First-principles data

* rhombohedral elemental antimony, (0001) in-plane biaxial strain of -1%: PBE+D3(BJ) (remark: doubtful) average DOS within approximately ±0.2 eV of the Fermi level 0.097 states/eV per atom